Crystal; Space group; System; Method; Remark; Result
clean RuAl(110); -; "F atom (bonded to Ta; F-Ta 1.88 Å) of intact adsorbed TaF5, coverage 1.00 per nm²"; r2SCAN ΔSCF on r2SCAN+rVV10 geometries; not checked against measurements; initial-state part of the F 1s shift (relative to F bonded to Ta in gaseous TaF5, a mean over 5 such atoms, after adding the adsorbate-free surface's work function) -1.80 eV
GaP; F-43m; Ga primary knock-on atom (PKA), bonded to 4 P, 144-atom cell at 0 K, kicked along [1 1 0.17], 28° from pointing at a bonded neighbour, on a line that passes 0.5 Å from the Ga atom 3.8 Å ahead, one trajectory after a recoil of 35.7 eV; r2SCAN meta-GGA; "not checked against measurements; the atoms were still rearranging at a trajectory's end"; energy stored in the relaxed damage 7.70 eV
gaseous Pt(CO)2(PMe3); -; name: dicarbonyl(trimethylphosphine)platinum; ωB97M-V//ωB97X-D3(BJ); not checked against measurements; "vertical ionization energy 7.74 eV; adiabatic ionization energy 6.92 eV; vertical electron affinity 0.29 eV; adiabatic electron affinity 0.44 eV; anion vertical detachment energy 0.60 eV"
H3PO4-mediated Ge–Si bond hydrolysis in GeH2(OH)–SiH3 (SiGe cluster model) in water; -; 3 further explicit waters, etchant at 1 mol/L, direct path with no adduct; LC-ωPBE-D3(BJ)/SMD//B3LYP-D4; "this method missed its lab check; ωB97M-V's barriers for Ge and SiGe are far above those from measured etch rates"; "Gibbs energy barrier at 25 °C (largest rise from the reactants or any minimum reached first) 178.6 kJ/mol; log10 of the Eyring rate per bond in s⁻¹ (25 °C, 1 mol/L of etchant) -18.5"
decomposition of CH3OH* to CH3O* + H* over Ir(211) in the presence of coadsorbed cyclopentadienyl (Cp) at 1.6 nm⁻²; -; 1.82 nm² cell; harmonic transition-state theory on rev-vdW-DF2; "this method missed its lab check on clean surfaces' barriers; any barrier to entering the layer is left out"; log10 of the reaction probability per collision from the gas (300 °C, if the layer doesn't block it) -0.3
InN; -; substitutional carbon impurity at the nitrogen site, neutral, 1 unpaired electron, 1e20 defects/cm³; HSE06 (partly with r2SCAN force constants) + T-matrix and Boltzmann transport; "the same calculation in r2SCAN missed its lab check; leaves out scattering by the defect's spin or reorientation; rough, as its electronic state depends on the k-points"; "mean phonon-defect scattering rate from the mass change alone (0.5 THz) 5.3e-06 ns⁻¹; mean phonon-defect scattering rate from the mass change alone (1 THz) 8.2e-05 ns⁻¹; mean phonon-defect scattering rate from the mass change alone (1.5 THz) 0.00040 ns⁻¹; mean phonon-defect scattering rate from the mass change alone (2 THz) 0.0013 ns⁻¹; mean phonon-defect scattering rate from the mass change alone (3 THz) 0.0097 ns⁻¹; mean phonon-defect scattering rate from the mass change alone (4 THz) 0.0071 ns⁻¹"
monoclinic (P21/c) Hf0.5Zr0.5O2 with Se on 6.25% of the anion sites; -; stress-free, one quasi-random Hf16Zr16O60Se4 cell; GGA-PBEsol; not checked against measurements; "shortest edge of the pseudocubic cell 5.205 Å; middle edge of the pseudocubic cell 5.247 Å; longest edge of the pseudocubic cell 5.281 Å"
hydroxylated MgO(111), with 13.1 bridging OH per nm²; -; reaction O-H* + SiH3(NiPr2) → O-SiH3* + HNiPr2 (first ligand exchange), 0.91 nm² cell; HSE06-D3(BJ)//r2SCAN+rVV10; -; "calculated gap of the thin slab with its surface states (before the step) 3.84 eV; highest occupied level of the slab (before the step, relative to vacuum) -4.51 eV; lowest unoccupied level of the slab (before the step, relative to vacuum) -0.67 eV; calculated gap of the thin slab with its surface states (after the step, with any gaseous product gone) 3.79 eV; highest occupied level of the slab (after the step, with any gaseous product gone, relative to vacuum) -5.28 eV; lowest unoccupied level of the slab (after the step, with any gaseous product gone, relative to vacuum) -1.49 eV"
low-density non-crystalline InGaZnO4 (mass density 4.75 g/cm³); -; "O atom (bonded to 1 In and 2 Ga; to 2 Ga and 1 Zn without the defect; 2.61 Å from the defect) at an O vacancy holding two H (charge 0; as two H on metals; the missing O was bonded to 2 In, 1 Ga and 1 Zn; nearest metals In at 2.0 Å, Ga at 2.3 Å, Zn at 2.6 Å, In at 2.6 Å and Zn at 3.5 Å)"; r2SCAN meta-GGA; "such values missed their lab check; a learned potential made the glass; includes a lasting rearrangement of the glass"; "quadrupole coupling C_Q of ¹⁷O 5.19 MHz; field-gradient asymmetry η 0.44"
near-interface Ga dangling bond with three As back-bonds at HfO2/GaAs(110); -; 1.0 Å into the GaAs from interface 1, the upper (110) face of GaAs against HfO2, total charge +1, reaction: Ga-H + H on an anion → bare Ga + H2; HSE06 + transition-state theory with a kT/h prefactor; "one path at one site in one model; the reactants have a lower arrangement; not checked against measurements"; "log10 of the zero-point-corrected forward rate per second (at 125 °C) 7.8; log10 of the zero-point-corrected forward rate per second (at 400 °C) 10.1"
pristine Al(111); -; "surface Al atom (bonded to 8 Al, and to O of the adsorbate; 0.1 Å above the adsorbate-free surface's top heavy atom; one of 2 alike) beside the adsorbed product of the step H2O → OH* + H* (H2O dissociates at a bond to H), coverage 0.91 per nm²"; r2SCAN ΔSCF on r2SCAN+rVV10 geometries; "its lab check passed, but had no case like this; the product may have lower forms"; "core-level Al 2p3/2 binding energy (from the Fermi level, calibrated to one measured line) 73.20 eV; core-level Al 2p3/2 binding-energy shift (relative to the substrate's own line) 0.54 eV; initial-state part of the Al 2p3/2 shift (relative to the substrate's own line) 0.47 eV; final-state (screening) part of the Al 2p3/2 shift (relative to the substrate's own line) 0.07 eV"
4H-SiC; -; antisite carbon on the silicon sublattice complexed with a substitutional sulfur impurity at the carbon site, in its lowest form at each charge; HSE06 hybrid DFT; not checked against measurements; "lowest principal value of the elastic dipole (positive if it expands the crystal) (charge +1, Fermi level at the valence band top) -6.4 eV; middle principal value of the elastic dipole (positive if it expands the crystal) (charge +1, Fermi level at the valence band top) -1.1 eV; highest principal value of the elastic dipole (positive if it expands the crystal) (charge +1, Fermi level at the valence band top) 14.4 eV"
a-InGaZnO (In:Ga:Zn = 1:2:1); -; O atom (bonded to 1 In, 1 Ga and 1 Zn at 1.82 to 2.07 Å), defect-free, quenched sample 5; r2SCAN with semicore states; "such values missed their lab check; a learned potential made the glass"; quadrupole coupling C_Q of ¹⁷O 5.81 MHz
H transfer to the surface (AlH(CH3)2* → Al(CH3)2* + H*) on the Al-terminated Al3Ta(110) slab with a preadsorbed Ta layer of 17.9 atoms nm⁻²; -; 1.4 nm² cell; r2SCAN+rVV10//rev-vdW-DF2; "this method puts whole depositions too far uphill; it may split as it lands"; reaction energy (each species adsorbed separately) -0.80 eV
anatase (TiO2); -; substitutional nitrogen impurity at the oxygen site, net spin 1 μB at charge +6 and 0 μB at charge +5, in a metastable form at charge +5; DD-r2SCAN; "it has rearranged away from the named sites; one charge is never the lowest (negative U); an unsure charge correction; the host also self-traps holes; from an extrapolated curve; such barriers missed their lab check, and real ones can be far lower"; classical capture barrier from the configuration-coordinate curves (hole capture at charge +5) 0.01 eV
cubic Sc2O3; Ia-3; interstitial Ru; HSE06 hybrid DFT; this charge state isn't settled; "distance from the Ru atom to its nearest neighbour, O (charge +5) 1.93 Å; distance from the Ru atom to its nearest neighbour, O (charge +4) 1.94 Å; distance from the Ru atom to its nearest neighbour, O (charge +3) 2.04 Å; distance from the Ru atom to its nearest neighbour, O (charge +2) 2.09 Å; distance from the Ru atom to its nearest neighbour, O (charge +1) 2.12 Å; distance from the Ru atom to its nearest neighbour, O (charge 0) 2.11 Å"
the gas-phase protolysis Ru(C2H5)Cp(CO)2 + HBr → Ru(C2H5)Br(CO)2 + CpH; -; -; ωB97X-D3(BJ); -; "reaction entropy at 298 K and 1 bar 40.6 J/(mol K); zero-point contribution to the reaction enthalpy 6.0 kJ/mol"
surface reaction Al(Me-amd)(CH3)* ⟶ Al(CH3)* + Me-amd* on an Al-terminated Ni2Al3(10-11) slab; -; Me-amd: N,N'-dimethylacetamidinate; rev-vdW-DF2; -; "Al-N distance in the transition state (breaking bond) 2.65 Å; magnitude of the transition state's imaginary frequency (rigid slab) 100 cm-1; zero-point correction to the forward barrier 0.01 eV"
gas-phase ion-pair formation e⁻ + W(NtBu)(NMe2) → W(NtBu)⁻ + NMe2⁺ (rearranged) + e⁻; -; -; r2SCAN-D4//ωB97X-D3(BJ); "not checked against measurements; a ground state's spin is unsure"; thermochemical threshold energy at 0 K 8.94 eV
pyridine adsorbed on fluorinated α-Al2O3(1-102), with 8.2 terminal F and 8.2 bridging F per nm²; -; coverage 0.82 per nm², intact; r2SCAN+rVV10; "the surface is metastable, as it has a lower form; a bond of the surface opens"; "net Bader charge on the adsorbate 0.10 e; vacuum level shift on adsorption -2.79 eV"
RhCl(CO)2 on Si-terminated MnP-type RhSi(011) (cell axes b < a < c) pre-covered with 20.2 Rh/nm²; -; 1.58 nm² cell; r2SCAN+rVV10//rev-vdW-DF2; "the same calculation in rev-vdW-DF2 missed its lab check on clean surfaces; the surface itself rearranges; an adsorbed state may be short-lived; it may split as it lands"; adsorption energy (negative if bound) -5.37 eV
rhombohedral LaAlO3; R-3c; Ni on Al's site, net spin 1 μB at charge 0 and 2 μB at charge -1; HISS; this method missed its lab check; "transition level above valence band (0/-1) 1.81 eV; transition level below conduction band (0/-1) 4.35 eV"
amorphous In-Ga-Zn oxide (In:Ga:Zn = 5:1:6); -; "O atom (bonded to 4 In; to 3 In without the defect; 3.64 Å from the defect) at interstitial H (charge +1; as a hydroxyl; nearest metals In at 2.6 Å, In at 2.7 Å, In at 2.7 Å, Zn at 2.9 Å and Ga at 2.9 Å)"; HSE06 on r2SCAN geometries; "such values missed their lab check; a learned potential made the glass; includes a lasting rearrangement of the glass; the sign means little, as η is near 1"; quadrupole coupling C_Q of ¹⁷O 2.62 MHz
the aqueous cleavage of the Si-N bond of Si(NH2)F2-NHSiH3 (a cluster model of silicon nitride) by H3PO4 with H3O⁺; -; 3 further explicit waters, etchant at 1 mol/L, its parts already together, associative path; PBE0-D3(BJ)/SMD//B3LYP-D4; "this method missed its lab check; the vibrations don't confirm a saddle"; Gibbs energy of the first transition state relative to the separated reactants (Si-O forms, 25 °C) 20.3 kJ/mol